Calculated properties

At the HISS+SOC level, the Al3B2P4As(010) surface (space group Cm, no. 8) (3.6 Å film) shows an electron affinity (EA) of 3.62 eV.
According to hybrid DFT (HSE06), the ordered AlP0.4As0.2Sb0.4(11-20) surface (space group R3m, no. 160) (4.1 Å film) has an electron affinity (EA) of 3.52 eV.
According to rVV10, a two-dimensional crystal of ScTeI (space group P3m1, no. 156) (4 layers) (remark: doubtful) has an electron affinity (EA) of 3.88 eV.
At the optPBE-vdW level, the Pb3S2Se(100) surface (space group Immm, no. 71) (4.2 Å film) shows an electron affinity (EA) of 3.37 eV.
At the DFT (r2SCAN) level, the ordered Ba0.5Sr0.5Cl2(11-20) surface (space group R-3m, no. 166) (7.5 Å film) shows an electron affinity (EA) of 1.02 eV.
At the DFT (LDA) level, the RbAgS3(001) surface (space group C2/c, no. 15) (3.5 Å film) shows an electron affinity (EA) of 2.42 eV.
According to r2SCAN+D3(BJ), the ordered Hg0.2Zn0.8S0.2Te0.8(100) surface (space group Imm2, no. 44) (8.5 Å film) has an electron affinity (EA) of 3.66 eV.
According to AM05, the ordered In0.8Ga0.2As0.4Sb0.6(100) surface (space group I-4m2, no. 119) (4.4 Å film) has an electron affinity (EA) of 4.02 eV.